Computed values

amorphous SiO₂ surface bearing 4.1 OH groups per nm², reaction O-H* + MoCl5 → O-MoCl4* + HCl at a full inhibitor layer of benzoic acid (bound by PhCOOH + OH* → C7H5O2* + H2O; 3.4 per nm²), 1.45 nm² cell by optB88-vdW//r2SCAN+rVV10 (remark: not checked against measurements; one patch of a glass that a learned potential made; the slab has a lower form) => reaction energy before product desorption, relative to the separated reactants 0.21 eV, reaction energy between isolated reactants and isolated products 0.70 eV
bare Cu(111), tris(tert-butoxy)(hydroxy)silane adsorbed, 1.48 nm² cell by r2SCAN+rVV10 => change in the surface-normal dipole moment per cell on adsorption, positive if its positive end is on the vacuum side 0.86 e Å, adsorption-induced work function change -1.05 eV, zero-point vibrational energy correction to E_ads -0.04 eV, ΔS_ads (harmonic, 250 °C, 1 bar) -199 J/(mol K)
bare Ru(0001) surface, dicobalt hexacarbonyl tert-butylacetylene adsorbed on a full inhibitor layer of butanethiol (bound by BuSH → C4H9S* + ½ H2; 5.7 per nm²), 1.57 nm² cell by r2SCAN+rVV10 (remark: not checked against measurements) => adsorption energy of the intact molecule, negative when bound -0.67 eV
amorphous HfO₂ surface bearing 6.7 OH groups per nm², inhibitor layer of p-toluidine (bound by toluidine + OH* → C7H8N* + H2O), 1.19 nm² cell by ωB97M-V//r2SCAN+rVV10 (remark: r2SCAN+rVV10 missed its lab check on layers' densities and losses; one patch of a glass that a learned potential made; the full layer is unfavourable at 200 °C and 100 Pa) => saturation coverage, until sites run out or further molecules gain over 0.5 eV less than the first 4.2 molecules per nm²
TiN(100) (clean surface), reaction [C4H9S]* + AlHMe2 → Me* + [C4H9S]AlHMe (AlHMe2 = hydridodimethylaluminium) at a full inhibitor layer of butanethiol (bound by BuSH → C4H9S* + ½ H2; 5.6 per nm²), 1.78 nm² cell by optB88-vdW//r2SCAN+rVV10 (remark: not checked against measurements; in the adsorbed product the ligand only bridges to the surface; other bonds change too; the reference layer relaxed to a lower form) => reaction energy before product desorption, relative to the separated reactants 0.22 eV
amorphous Al₂O₃ surface bearing 7.2 OH groups per nm², reaction [C5H7O2]* + MoCl5 → Cl* + [C5H7O2]MoCl4* at a full inhibitor layer of acetylacetone (enol) (bound by Hacac + OH* → C5H7O2* + H2O; 3.6 per nm²), less one molecule per cell,, 1.11 nm² cell, gas at 10 Pa by transition-state theory on HSE06-D3(BJ)//r2SCAN+rVV10 (remark: not checked against measurements; an unconfirmed saddle; its electronic state is in doubt; one patch of a glass that a learned potential made; the product can fall back, so it assumes a further step that takes 1 s; the slab has a lower form; with estimated vibrations) => log10 of the net rate per site in s⁻¹ at 250 °C, ignoring competing reactions -13.3, log10 of the net rate per site in s⁻¹ at 400 °C, ignoring competing reactions -13.4, log10 of the net rate per site in s⁻¹ at 550 °C, ignoring competing reactions -13.5
bare Mo(110) surface, reaction Ru(cymene)(chd) → Ru(cymene)* + chd* (Ru(cymene)(chd) = (1,3-cyclohexadiene)(p-cymene)ruthenium), 1.12 nm² cell by optB88-vdW//r2SCAN+rVV10 (remark: r2SCAN+rVV10 missed its lab check on barriers; a higher saddle may lie on the way; crowded by its periodic images) => ΔE‡ relative to the separated reactants -2.62 eV
bare W(110) surface, reaction [C4H9S]* + HfCp(NMe2)3 → NMe2* + [C4H9S]Hf(C5H5)(NMe2)2 (HfCp(NMe2)3 = (cyclopentadienyl)tris(dimethylamido)hafnium) at a full inhibitor layer of butanethiol (bound by BuSH → C4H9S* + ½ H2; 6.1 per nm²), 1.48 nm² cell, gas at 10 Pa by transition-state theory on r2SCAN+rVV10 (remark: not checked against measurements; an inhibitor lifts off the surface, over an unknown barrier; from a constrained structure, not a true saddle; with estimated vibrations) => log10 of the prefactor of the reaction from the adsorbed state in s⁻¹ at 250 °C 8.2, log k (base 10, k in s⁻¹) for the surface reaction from the adsorbed state at 250 °C -74.5